We ran r²SCAN on HSE06 geometries on the In_Hf-S_O associate in m-HfO₂ (charge 0, spin 1/2, on the O site with 3 Hf at a mean 2.08 Å, about C1 symmetry, nucleus: O with 2 Hf at 2.06 to 2.07 Å, 1 In at 2.34 Å and 1 S at 2.36 Å, 2.36 Å from the atom with the most spin) (remark: this charge is never the stable one; in a test radical the isotropic part was over 25% off the all-electron value) and found that its isotropic ¹⁷O hyperfine constant A_iso is -78.6 MHz and its anisotropic ¹⁷O hyperfine coupling constant b (A∥ = a + 2b) is -56.5 MHz.
When Fe on Nb's site in B-Nb2O5 (C2/c) (with the pure elements as reservoirs) is calculated with rev-vdW-DF2 with HSE06 band edges (remark: not checked against measurements), the defect formation energy at mid-gap is 6.85 eV and the favored charge state for the Fermi level at the gap center is -1 e.
We ran r²SCAN on In2O3 (Ia-3) with I on 2.08% of the O sites (9.5×10²⁰ cm⁻³) (periodic array of neutral dopants, at the undoped r2SCAN lattice, no spin-orbit coupling) (remark: not checked against measurements) and found that its rigid-band Fermi level above the CBM of the pristine host at the same electron density is 1.207 eV and its electronic density of states at EF from the undoped band structure, rigidly filled with the same number of conduction electrons is 1.6e+21 per eV per cm³.
When the gas-phase silylation reaction TaI₅ + Si₂Cl₆ → Ta(SiCl₃)I₄ + SiCl₃I is calculated with PBE0-D3(BJ)//ωB97X-D3(BJ) (remark: not checked against measurements; an atom bridges the metal and another atom in the product), the enthalpy of reaction at 298 K is 30.1 kJ/mol.
When the reaction Mo(PhMe)2* → Mo(cyclo[C(CH2)CHCHCHCHCH])(PhMe)* + H* on Mo(110) precovered with 9.1 H per nm² (cell cross-section 1.75 nm^2) is calculated with harmonic transition-state theory on RPBE//rev-vdW-DF2 (remark: any barrier to entering the layer is left out; may be too fast, as any rise to the separated fragments isn't counted), the log₁₀ of the reaction probability per gas-surface collision at 300 °C, without blocking by the layer is -9.8.
When a C atom (in CH3; bonded to 3 H, and to Si of the surface) of reacted GaMe3 (split into C2H6ClGa (with Cl from the slab, with no bond to the surface) and CH3 (on Si)) on α-cristobalite SiO₂(101) at a surface chlorine coverage of 4.9 nm⁻² (surface concentration Γ = 0.61 nm⁻²) is calculated with r²SCAN ΔSCF on r²SCAN+rVV10 geometries (remark: not checked against measurements; other products may be lower), the ΔEB(C 1s) relative to gas-phase TMGa (C bound to 3 H and Ga) is 0.06 eV, the initial-state part of the C 1s binding-energy shift relative to C bonded to 3 H and Ga in gas-phase GaMe3 is 0.70 eV and the C 1s core-level shift, final-state (screening) term, referenced to C bound to 3 H and Ga in gaseous Ga(CH3)3 is -0.64 eV.
When a B atom (in BF2; bonded to 2 F, and to N of the surface) of reacted BF3 (split into BF2 (on N and Si) and F (on Si)) on clean (0001) surface of β-Si₃N₄ (surface concentration Γ = 0.67 nm⁻²) is calculated with r²SCAN+rVV10 (remark: the surface is metastable, as it has a lower form; other products may be lower), the shortest B–F bond length is 1.30 angstrom, the distance from B to its farthest bonded F neighbor is 1.44 angstrom, the adsorbate–substrate bond distance d(B–N) is 1.39 angstrom and the perpendicular height above the outermost heavy atom of the adsorbate-free substrate is 1.0 angstrom.
We ran HISS on Mn at the Y position in C-type yttria (Y site type: 6 × O at mean 2.28 Å, spin polarization 3 μB at q = +1 and 4 μB at q = 0) (remark: the host also self-traps holes; such barriers missed their lab check, and real ones can be far lower) and found that its classical h⁺ capture barrier (CCD curve crossing, q_initial = 0) is 0.07 eV and its Marcus-theory energy barrier to hole capture, initial charge 0 is 0.03 eV.
We ran rev-vdW-DF2 on adsorbed CH₃O on Ir(211) bearing 1.6 preadsorbed 1,1,1,5,5,5-hexafluoroacetylacetonate (hfac) groups per nm² (1.82 nm² cell, hfac: hexafluoroacetylacetonate) and found that its d_min(O–Ir), adsorbate O to surface Ir is 2.08 angstrom, its C-H bond length of the adsorbed species is 1.10 angstrom and its C-O bond length of the adsorbed species is 1.44 angstrom.
We ran r²SCAN on an O atom (bonded to 2 In, 1 Ga and 1 Zn at 1.86 to 2.45 Å) in amorphous indium gallium zinc oxide with an atomic ratio of In:Ga:Zn = 2:3:1 (pristine, quenched model 8) (remark: such values missed their lab check; a learned potential made the glass) and found that its ¹⁷O C_Q is -1.19 MHz and its asymmetry ηQ of the quadrupole coupling tensor is 0.86.
We ran r²SCAN on HSE06 geometries on the Al_Zr-Hᵢ associate in baddeleyite (ZrO₂) (charge -1, spin 1/2, about C1 symmetry, nucleus: Zr with 7 O at 2.07 to 2.32 Å, 3.32 Å from the atom with the most spin) (remark: this charge is never the stable one) and found that its Voronoi spin population of the atom is 0.076 electrons.
We ran HSE06 ΔSCF on r²SCAN+rVV10 geometries on a Zn atom (bonded to 2 C, and to Ge of the surface) of intact adsorbed ZnEt2 on bare Si0.5Ge0.5(100), with buckled dimers (p(2×2)) (coverage 0.82 per nm²) (remark: its lab check passed, but had no case like this; one random arrangement of the alloy; its calibration, in a metal, may not carry over; at best metastable, as a reacted form is lower) and found that its BE(Zn 2p3/2) relative to E_vac of the surface prior to adsorption (single-line experimental calibration) is 1026.24 eV.
When Si on Hf's site near the interface of HfO2 on Si(001) (6.2 Å into the amorphous HfO2 from interface 2, the lower (001) face of Si against HfO2, at a site bonded to 6 O, Fermi level at the VBM of Si, against Si and hcp Hf) is calculated with HSE (remark: one site in one model; includes a wider rearrangement of the stack; not converged with the cell's size; a hybrid's energy for a metal is a doubtful reference; not checked against measurements), the formation energy for a defect charge of 0 is 2.56 eV.
When Sb on Ge's site next to a vacancy of Ge in diamond-cubic Ge (Fd-3m) (at the measured lattice, charge -2, spin 1/2, about Cs symmetry, nucleus: Ge with 4 Ge at 2.45 to 2.49 Å, 4.3 Å from the atom with the most spin, mean of 2 alike) is calculated with HSE (remark: probably depends on the cell's size; the isotropic part lacks core polarization), the isotropic hyperfine coupling A_iso of the ⁷³Ge nucleus is -7.91 MHz and the ⁷³Ge dipolar hyperfine constant T (A∥ = a_iso + 2T) is -2.12 MHz.
We ran non-spin-polarized r²SCAN+rVV10//rev-vdW-DF2 on the reaction Hf(NH3)Cl4* → Hf(HCl)(NH2)Cl3* on HfN(100) (remark: the same calculation in rev-vdW-DF2 missed its lab check; these minima needn't be the lowest) and found that its forward reaction barrier relative to the local minimum directly before the TS is 0.565 eV and its reverse barrier from the local minimum just after the transition state is 0.017 eV.
We ran PBE0-D3(BJ)//ωB97X-D3(BJ) on the gas-phase dissociative electron attachment e⁻ + BH2(NiPr2) → BH2 + NiPr2⁻ (remark: not checked against measurements) and found that its thermodynamic threshold (T = 0 K) is 4.80 eV.
When the RuO₂/o-Hf₀.₅Zr₀.₅O₂/RuO₂ stack in short circuit ((001)-oriented Pca2_1 film, O-terminated (100) electrodes) (8 cation planes thick, ordered alloy, rutile RuO2 strained to fit the film, abrupt single-domain model, polarization counted from cubic fluorite, polarized from bottom to top, with one O moved from the film's outermost layer into the electrode at the top interface, one per 79 Å², neutral cell) is calculated with r²SCAN+rVV10 (remark: not checked against measurements; the film became distorted at an interface), the Bader electron transfer ΔN (defect → bottom-electrode atoms) is 0.09, the Bader electron transfer from the defect to the top electrode atoms is 0.06, the moved-O Bader charge is -0.66 e and the depth of the moved O beyond the electrode's first metal plane is 1.99 angstrom.
We ran rev-vdW-DF2 on SnSSe over SnSe₂ (Se, Sn and S planes from the bottom up) at the AbC AbC/AbC BcA midpoint stacking (stacking order: bottom → top, anions: uppercase, in-plane lattices: strained to match) (remark: not checked against measurements) and found that its electrostatic potential offset between vacuum plateaus (top minus bottom) is -329.2 mV.
When the aqueous cleavage of the Si-N bond of Si(NHSiH3)(NH2)2-NH2 (a cluster model of silicon nitride) by H2PO4⁻ (3 further explicit waters, etchant at 1 mol/L, associative path) is calculated with PBE0-D3(BJ)/SMD//B3LYP-D4 (remark: this method missed its lab check; the change with temperature is unreliable; ωB97M-V's Si-N barriers are far below those from measured etch rates), the log10(k_Eyring/s⁻¹) per bond at 80 °C with 1 mol/L etchant is 7.5 and the log10(k_Eyring/s⁻¹) per bond at 160 °C with 1 mol/L etchant is 6.6.
We ran r²SCAN + Kubo-Greenwood on PBEsol geometries on randomly placed Ag atoms on Ni sites in NiSi (Pnma) (6.2 per 100 lattice sites, or 12% of the Ni sites, atoms at rest, averaged over directions) (remark: the extrapolation to zero broadening is over 20% unsure) and found that its residual (zero-temperature) resistivity is 10.7 μΩ-cm and its concentration-normalised residual resistivity of the defects is 1.7 μΩ cm per % of sites.
We ran ωB97M(2) with measured sublimation enthalpies on the reaction Ru(Me-amd)2(CO)2(g) + 1/2 O2(g) → Ru(s) + 2 CH3NC(CH3)NCH2(g) + 2 CO(g) + H2O(g) (Me-amd: N,N'-dimethylacetamidinate) (remark: the same calculation in ωB97M-V missed its lab check) and found that its ΔHr at 298 K is 1.46 eV.
We ran ωB97M-V/SMD//B3LYP-D4 on the 2nd TS of Sc-N scission in ScN wet etching (etchant HF, water solvent, cluster model ScCl₂(H₂O)-NHSc(OH)₂(H₂O)) (3 further explicit waters, etchant at 1 mol/L, a path on which the metal first binds the new group; at this point: Sc-N breaks and 2 H transfers) and found that its WBI of the Sc–N bond to the leaving group is 0.25, its intrinsic atomic orbital (IAO) charge on the Sc center is 1.19 e and its IAO atomic charge on the departing N atom is -0.95 e.
We ran RPBE//rev-vdW-DF2 on the reaction Co(tmeda)Cl2* → Co(CH3N(CH2)CH2CH2N(CH3)CH3)Cl2* + H* on Co/Si-terminated CoSi(100) precovered with 6.4 Cl per nm² (1.56 nm² cell, tmeda: tetramethylethylenediamine) (remark: the barrier may be too low, as DFT didn't follow the whole path; the clean surface was searched harder than the layer; it binds differently on the clean surface) and found that its ΔEa,app (covered − clean), with gas-phase reference states is 2.72 eV.
We ran PBEsol (partly with r²SCAN force constants) + T-matrix on Y_Si in 4H-SiC (4H, Si(k) site, q = -1) (remark: not checked against measurements; the defect's scattering is probably a little low; a charged defect's resonance can depend on the cell's size; from a small supercell, whose images affect the defect strongly) and found that its lowest frequency of resonant phonon scattering, identified from phase shifts, sharp or broad is 3.7 THz.
We ran r²SCAN on HSE06 geometries on Co_Al in alpha-Al₂O₃ (R3̄c, #167) (charge +1, spin 1/2, about C3 symmetry, nucleus: Co with 6 O at 1.86 to 1.90 Å, part of the defect and with the most spin) (remark: transition-metal guests' couplings missed their lab check; the orbital term is left out, and may be large; in a test radical the isotropic part was over 25% off the all-electron value) and found that its ⁵⁹Co isotropic hyperfine parameter a is -99.5 MHz and its ⁵⁹Co dipolar hyperfine term A_dip (A∥ = A_iso + 2A_dip) is 108 MHz.
When an isolated [21̄1̄0] nanowire with a diameter of 1.86 nm, made of WC (P6̄m2, #187) (76 atoms per unit cell, composition W₃₈C₃₈, T = 300 K, transport along the wire axis, projected onto atomic spheres) is calculated with r²SCAN (remark: magnetic here, unlike the bulk, perhaps spuriously), the ballistic conductance fraction at undercoordinated sites is 65.0 %.
We ran r²SCAN on Ca-Zr co-doped wurtzite AlN with 16.7% Ca and 16.7% Zr on the cation sites (biaxially strained (+2%) (0001) film, single Al₃₂Ca₈Zr₈N₄₈ SQS, coherent polarization reversal through the layered hexagonal phase) (remark: the same calculation in r2SCAN+rVV10 missed its lab check; real films switch at far lower fields) and found that its intrinsic Ec from the steepest slope of the path (forward) is 21.1 MV/cm and its intrinsic coercive field from max. dE/dP along the path, backward switching is 21.2 MV/cm.
When HCO adsorbed on Rh(111) precovered with 1.3 acac per nm² (1.57 nm² cell, acac: acetylacetonate) is calculated with r²SCAN+rVV10//rev-vdW-DF2 (remark: the same calculation in rev-vdW-DF2 missed its lab check on clean surfaces; an adsorbed state may be short-lived; the slab's lower magnetic state isn't used; the clean surface's cell may differ in width), the shift in adsorption energy vs. the clean surface (positive if weaker) is -0.02 eV.
We ran HSE on interstitial Br in anatase TiO2 (I41/amd) (in the lowest form on its migration path) (remark: not checked against measurements) and found that its algebraically smallest eigenvalue of Pij, the elastic dipole tensor, in the +1 charge state with EF at the valence-band edge (positive if the crystal expands) is 14.9 eV, its elastic dipole tensor, middle principal component, q = +1, EF at VBM, positive if the defect expands the lattice is 17.1 eV and its largest principal value of the elastic dipole tensor in charge state +1 with the Fermi level at the VBM (positive for lattice expansion) is 18.2 eV.
When an O vacancy near the interface of amorphous SiO₂ on one-layer MoS₂ (2-coordinate site (bonded to Si) in a-SiO₂, 5.1 Å away from interface 1, electron chemical potential at the single-layer MoS₂ VBM, O₂ molecules as reservoir) is calculated with HISS (remark: one site in one model; not converged with the cell's size; not checked against measurements), the formation energy for a defect charge of +2 is 4.88 eV.
When an O atom (bonded to 2 In and 2 Zn; 3.15 Å from the defect) at an O vacancy holding two H (charge 0; as two H on metals; the missing O was bonded to 1 In and 2 Zn; nearest metals Zn at 2.0 Å, In at 2.0 Å, Zn at 2.3 Å, In at 3.2 Å and Ga at 3.5 Å) in amorphous In-Ga-Zn oxide (In:Ga:Zn = 3:1:2) is calculated with r²SCAN (remark: not checked against measurements; a learned potential made the glass; with the core hole its sign may differ), the initial-state contribution to the O 1s binding energy shift from the average over O atoms in the defect-free film is 0.04 eV and the defect-induced initial-state shift in the O 1s binding energy of the same atom is 0.07 eV.
When heavily cadmium-doped GaP (F-43m, 1.5×10²¹ dopant atoms/cm³ on 6.25% of the gallium sites) (neutral dopants on a regular lattice, r2SCAN cell of the dopant-free crystal, SOC off) is calculated with r²SCAN (remark: not checked against measurements), the Fermi-surface band velocity as a fraction of the undoped band's, corrected for folding by the dopant superlattice is 0.95, the fraction of spectral weight remaining in the unfolded band at the Fermi surface (FS) is 73 %, the Cd band character at EF is 6.5 % and the projection of the pristine host band onto the atom the dopant replaces, at the Fermi surface is 1.8 %.